| Crystal | System | Method | Remark | Thermodynamic threshold energy at 0 K [eV] |
|---|---|---|---|---|
| gas-phase reaction e + RhI2 → RhI + I⁺ + 2e | - | CCSD(T)//ωB97X-D3(BJ) | not checked against measurements; includes a large, rough spin-orbit shift; a ground state's spin is unsure | 12.24 |
| electron-induced ion-pair dissociation of gaseous Ni(CO)(PH3) into CO⁺ and Ni(PH3)⁻ | - | ωB97M-V//ωB97X-D3(BJ) | not checked against measurements; unsure, as CCSD(T) disagrees; the double hybrid and the other functionals disagree | 15.78 |
| electron-induced dipolar dissociation of gaseous CoCl(CO) into Cl⁻ and Co(CO)⁺ | - | CCSD(T)//ωB97X-D3(BJ) | not checked against measurements | 8.06 |
| gas-phase dissociative electron attachment e⁻ + TaCl4(NHMe) → TaCl3(NHMe)⁻ + Cl | - | B2GP-PLYP-D3(BJ)//ωB97X-D3(BJ) | not checked against measurements; a ground state's spin is unsure | 2.76 |
| gas-phase dissociative electron attachment e⁻ + SiF3(NEtMe) → SiF2(NEtMe)⁻ + F | - | B2GP-PLYP-D3(BJ)//ωB97X-D3(BJ) | not checked against measurements | 5.25 |
| gas-phase dissociative ionization e⁻ + ZnMe(SiCl3) → ZnMe + SiCl3⁺ + 2 e⁻ | - | ωB97M-V//ωB97X-D3(BJ) | not checked against measurements | 10.91 |
| gas-phase dissociative ionization e⁻ + GaMe2(dmae) → GaMe(dmae)⁺ + CH3 + 2 e⁻ | dmae: 2-dimethylaminoethoxo | ωB97M-V//ωB97X-D3(BJ) | not checked against measurements | 8.42 |
| gas-phase DEA channel MnI(CO)3 + e⁻ → MnI(CO)2⁻ + CO | - | r2SCAN-D4//ωB97X-D3(BJ) | not checked against measurements; the double hybrid and the other functionals disagree; a ground state's spin is unsure | -0.55 |
| gas-phase negative ion formation via e⁻ + GaCl2I → GaCl2⁻ + I | - | ωB97M-V//ωB97X-D3(BJ) | not checked against measurements | -0.30 |
| reaction PFCl(g) + e⁻ → PCl⁺(g) + F(g) + 2e⁻ | - | B2GP-PLYP-D3(BJ)//ωB97X-D3(BJ) | not checked against measurements | 13.93 |
| the gas-phase ion-pair formation e⁻ + ZrOF → ZrO⁺ + F⁻ + e⁻ | - | B2GP-PLYP-D3(BJ)//ωB97X-D3(BJ) | not checked against measurements | 9.71 |
| gas-phase ion-pair formation e⁻ + AlCl3(NCMe) → AlCl2(NCMe)⁺ + Cl⁻ + e⁻ | NCMe: acetonitrile | CCSD(T)//ωB97X-D3(BJ) | not checked against measurements | 7.52 |
| gas-phase dissociative electron attachment e⁻ + TaCl4(NMe2) → TaCl3(NMe2)⁻ + Cl | - | PBE0-D3(BJ)//ωB97X-D3(BJ) | not checked against measurements; a ground state's spin is unsure | 2.78 |
| electron-induced dipolar dissociation of gaseous GeH2I into H⁻ and GeHI⁺ | - | B2GP-PLYP-D3(BJ)//ωB97X-D3(BJ) | not checked against measurements | 10.22 |
| gas-phase dissociative electron attachment e⁻ + GeCl4(NHMe2) → GeCl4⁻ + HNMe2 | - | r2SCAN-D4//ωB97X-D3(BJ) | not checked against measurements | -1.72 |
| gas-phase ion-pair formation e⁻ + NEtMe2 → CH2NMe2⁺ + CH3⁻ + e⁻ | parent molecule: ethyldimethylamine | B2GP-PLYP-D3(BJ)//ωB97X-D3(BJ) | not checked against measurements | 8.82 |
| gas-phase ion-pair formation e⁻ + IrCp(CO)2 → IrCp(CO)⁻ + CO⁺ + e⁻ | - | r2SCAN-D4//ωB97X-D3(BJ) | not checked against measurements | 15.35 |
| gas-phase dissociative ionization e⁻ + iPrCp → C5H4 (SMILES [C]1C=CC=C1) + iPr⁺ + 2 e⁻ | parent molecule: isopropylcyclopentadienyl radical | r2SCAN-D4//ωB97X-D3(BJ) | not checked against measurements | 11.41 |
| the gas-phase dissociative electron attachment e⁻ + Zn(allyl)Me → ZnMe⁻ + allyl | - | r2SCAN-D4//ωB97X-D3(BJ) | not checked against measurements | 1.47 |
| gas-phase reaction e + Sb(SH) → Sb⁺ + SH + 2e | - | PBE0-D3(BJ)//ωB97X-D3(BJ) | not checked against measurements; an atom's spin-orbit lowering may be too small | 11.18 |
| the gas-phase dissociative electron attachment e⁻ + Ti(NCO)(OMe)3 → Ti(OMe)3⁻ + NCO | - | r2SCAN-D4//ωB97X-D3(BJ) | not checked against measurements | 4.57 |
| gas-phase ion-pair formation e⁻ + AsH(vinyl) → As(vinyl)⁺ + H⁻ + e⁻ | - | CCSD(T)//ωB97X-D3(BJ) | not checked against measurements | 10.49 |
| the gas-phase dissociative electron attachment e⁻ + SiF3(OiPr) → SiF3 + OiPr⁻ | - | CCSD(T)//ωB97X-D3(BJ) | not checked against measurements | 3.75 |
| gas-phase negative ion formation via e⁻ + PbI4 → PbI3⁻ + I | - | PBE0-D3(BJ)//ωB97X-D3(BJ) | not checked against measurements | -2.61 |